First-principles data

GGA-PBE run on rutile vanadium dioxide finished: net moment = 0.3 μB per atom
SevenNet-0 (machine-learned potential) run on IrPdSi2 (Pmn21), (100) surface, 5.3 Å film finished: surface energy = 1.0 J/m²
HSE run on monoclinic indium tantalate, (001) surface, film thickness 10.3 Å finished: theoretical smallest direct gap = 4.377 eV
PET-MAD-S 1.6 (machine-learned potential) run on tetragonal GaAlN2 (P4/mmm, tetragonal), (110) surface, film thickness 8.3 Å finished: surface energy = 1.3 J/m²
rSCAN run on Ge4H, sheet, with Br for the outermost H finished: ionization potential = 5.7 eV
GGA-PBEsol run on wurtzite boron arsenide (P63mc, hexagonal) (remark: doubtful) finished: mean electronic relative permittivity = 9.723, long-wavelength refractive index (mean over directions) = 3.118 [measured: BAs (zincblende, F-43m): refractive index = 3.29 (298 K)]
GGA-PBE run on Hf3ZrO8 (I-42m), neutral Hf vacancy (site 1 of 2), 24-atom cell finished: mean outward shift of the defect site's first shell of neighbours = 0.552 Å, largest shift of a host atom = 1.298 Å
GGA-PBEsol run on AlRu, (110) film, thickness: approx. 8 Å finished: density of states within about 0.2 eV of the Fermi level = 0.869 states/eV per atom
r2SCAN+rVV10 run on BN (P-6m2), S substituting for N (site 2 of 2), 1 in 18 finished: net spin moment of the cell = 1 μB, largest spin moment on one atom = 0.099 μB
GGA-PBE run on PtSeTe (P3m1), Bi substituting for Te, 1 in 9 finished: substitution energy = 0.2 eV
GGA-PBE run on monoclinic Li3Zn2SbO6 (C2/m, monoclinic), neutral lithium vacancy (V_{Li}) (site 1 of 2), 36-atom host supercell finished: net spin moment of the cell = 0.968 μB, largest spin moment on one atom = 0.101 μB
revTPSS run on 3R-MoSSe (R3m, rhombohedral), sheet, 1 ML (remark: doubtful) finished: electron affinity = 3.7 eV
GGA-PBE run on orthorhombic Cs2CoS2 (Ibam, orthorhombic) finished: density = 3.975 g/cm³, mean distance to the nearest neighbour = 2.794 Å, lattice constant a = 7.381 Å, lattice constant b = 13.93 Å, lattice constant c = 6.318 Å, mean distance from Co to its 4 nearest neighbours = 2.331 Å
GGA-PBE run on orthorhombic Mn2CoO3 (Immm, orthorhombic), (001) surface, film thickness 13.4 Å finished: density of states within about 0.2 eV of the Fermi level = 0.637 states/eV per atom, spin polarisation near the Fermi level = -12.90 %, largest spin moment on one atom = 4.489 μB
PET-OMAD-S (machine-learned potential) run on GaAl (C2/m), (100) surface, 9.5 Å film finished: surface energy = 0.7 J/m²
GGA-PBE run on NiPt, (110) film, slab thickness ca. 12 Å, Miller indices {100} referred to the underlying cubic lattice finished: lattice constant a = 3.633 Å, lattice constant b = 3.840 Å, mean distance to the nearest neighbour = 2.609 Å, height between the outermost atoms = 9.556 Å